Calculated properties

crystal & case & theory & shortest Zr–N distance around Zr (×4) [Å] & Zr–N stretching force constant for the 4 nearest N neighbors [eV/Å²] \\
\hline
zinc-blende BN & Zr(B), net charge +1 e & DFT-r2SCAN & 1.91 & 28.3 \\